DFT results

Al2CuMg (#63), [100], [010] shear strain component = +1.5%; PET-OMAD-S (machine-learned potential); energy relative to the unstrained cell 0.381 meV/atom; shear stress 0.517 GPa
SnSiGe2 (P-4m2), +1.5% biaxial strain in the (100) plane, other dimensions held; GFN1-xTB (tight binding); energy relative to the unstrained cell 5.624 meV/atom; mean in-plane stress, positive in tension 2.264 GPa
trigonal Te, -0.8% [1-100] uniaxial strain; revPBE; energy relative to the unstrained cell 0.213 meV/atom; uniaxial stress, positive in tension -0.173 GPa
Al2Ga5P2As5 (#160), -1.5% [1-100] uniaxial strain; PET-MAD-S 1.6+D3(BJ) (machine-learned potential); energy relative to the unstrained cell 1.806 meV/atom; uniaxial stress, positive in tension -1.727 GPa
Sn2ZrSr3O9 (#65), (010) plane strained biaxially by +1%; PET-OMAD-S (machine-learned potential); energy relative to the unstrained cell 2.487 meV/atom; mean in-plane stress, positive in tension 2.865 GPa
W5Ti2 (#69), +1.5% [001] uniaxial strain; EAM (force field); energy relative to the unstrained cell 3.463 meV/atom; uniaxial stress, positive in tension 4.522 GPa
ordered Hf0.75Zr0.25O2 (#38), (100) plane strained biaxially by +1.6%; PET-OMAD-S+D3(BJ) (machine-learned potential); energy relative to the unstrained cell 5.177 meV/atom; mean in-plane stress, positive in tension 4.624 GPa
Ta3VO10 (Pm), +2.4% biaxial strain in the (001) plane; PET-OMat-S (machine-learned potential); energy relative to the unstrained cell 12.80 meV/atom; mean in-plane stress, positive in tension 5.408 GPa
ordered AlP0.5Sb0.5 (#160), -2% [0001] uniaxial strain; PET-MAD-S 1.6+D3(BJ) (machine-learned potential); energy relative to the unstrained cell 3.532 meV/atom; uniaxial stress, positive in tension -2.294 GPa
rock-salt HfN (Fm-3m), +2.4% biaxial strain in the (001) plane; PET-OMat-S (machine-learned potential); energy relative to the unstrained cell 22.34 meV/atom; mean in-plane stress, positive in tension 12.07 GPa
AlSc2YN4 (#8), +2% biaxial strain in (001), no Poisson relaxation; GGA-PBEsol; energy relative to the unstrained cell 12.93 meV/atom; mean in-plane stress, positive in tension 8.863 GPa
Ga4Al4As7Sb (Pm), -3% uniaxial strain along [001], other dimensions held; PET-OMAD-S (machine-learned potential); energy relative to the unstrained cell 8.493 meV/atom; uniaxial stress, positive in tension -3.916 GPa
ordered Zn0.25Cd0.75S (#8), +2% [001] uniaxial strain; PET-OMat-S (machine-learned potential); energy relative to the unstrained cell 1.701 meV/atom; uniaxial stress, positive in tension 1.127 GPa
ordered Sn0.5Si0.5O2 (#65), (010) plane strained biaxially by +3%; GGA-PBE; energy relative to the unstrained cell 34.78 meV/atom; mean in-plane stress, positive in tension 17.33 GPa
ordered Mg0.5Cd0.5S (#156), +3% [11-20] uniaxial strain; PET-OMat-S (machine-learned potential); energy relative to the unstrained cell 3.428 meV/atom; uniaxial stress, positive in tension 1.483 GPa
ordered WSe1.25Te0.75 (#8), (100) plane strained biaxially by +1.6%; PBE+D3(BJ); energy relative to the unstrained cell 6.731 meV/atom; mean in-plane stress, positive in tension 3.054 GPa
zinc-blende GaAs (F-43m), +2% biaxial strain in the (001) plane, other dimensions held; rev-vdW-DF2; energy relative to the unstrained cell 7.674 meV/atom; mean in-plane stress, positive in tension 2.553 GPa
InGaN2 (Cm), +1.5% uniaxial strain along [100]; GFN1-xTB (tight binding); energy relative to the unstrained cell 1.056 meV/atom; uniaxial stress, positive in tension 1.510 GPa
ordered Sn0.25Ge0.625Si0.125 (#156), (0001) plane strained biaxially by -2.4%; GGA-PBEsol (remark: doubtful); energy relative to the unstrained cell 14.39 meV/atom
Zn2SSe (P3m1), +4.5% uniaxial strain along [11-20], other dimensions held; PBEsol+D3(BJ); energy relative to the unstrained cell 14.00 meV/atom; uniaxial stress, positive in tension 4.765 GPa
Mg4As2O9 (#165), -3.6% biaxial strain in (0001), no Poisson relaxation; GGA-PBE; energy relative to the unstrained cell 35.11 meV/atom; mean in-plane stress, positive in tension -16.62 GPa
ZnTe, (001) plane strained biaxially by +1.6%; PBE+D3(BJ); energy relative to the unstrained cell 2.269 meV/atom; mean in-plane stress, positive in tension 1.041 GPa
V5HfCN5 (#156), (0001) plane strained biaxially by -2.4%; MACE-MPA-0 (machine-learned potential); energy relative to the unstrained cell 13.46 meV/atom; mean in-plane stress, positive in tension -9.753 GPa
ZrCl, sheet, +1.6% biaxial strain in its plane; PET-OMAD-S (machine-learned potential); energy relative to the unstrained cell 4.704 meV/atom; mean in-plane stress, positive in tension 1.853 N/m
tetragonal LaOF, -3.6% [110] uniaxial strain; revPBE; energy relative to the unstrained cell 12.06 meV/atom; uniaxial stress, positive in tension -6.327 GPa
NiPt (P-6m2), +2.4% uniaxial strain along [0001]; MEAM (force field); energy relative to the unstrained cell 5.244 meV/atom; uniaxial stress, positive in tension 5.249 GPa
Ru3Co6Cu5 (P3m1), -1% uniaxial strain along [0001]; PET-OMat-S (machine-learned potential); energy relative to the unstrained cell 0.982 meV/atom; uniaxial stress, positive in tension -2.649 GPa
Al4Te2SeS (#156), (0001) plane strained biaxially by +1.5%; PBE+D3(BJ); energy relative to the unstrained cell 3.476 meV/atom; mean in-plane stress, positive in tension 1.396 GPa
Cu2O (#224), -3% [111] uniaxial strain; GGA-PBE; energy relative to the unstrained cell 0.016 meV/atom; uniaxial stress, positive in tension -0.235 GPa
NiHfSi2 (#31), (001) plane strained biaxially by +1.5%; CHGNet 0.3.0 (machine-learned potential); energy relative to the unstrained cell 3.023 meV/atom; mean in-plane stress, positive in tension 2.098 GPa
ordered In0.5Ga0.5P (#156), (0001) plane strained biaxially by +4.5%; GFN1-xTB (tight binding); energy relative to the unstrained cell 38.43 meV/atom; mean in-plane stress, positive in tension 5.300 GPa
ordered In0.8Al0.2N (#12), (001) plane strained biaxially by -2%; MACE-MPA-0+D3(BJ) (machine-learned potential); energy relative to the unstrained cell 11.55 meV/atom; mean in-plane stress, positive in tension -8.082 GPa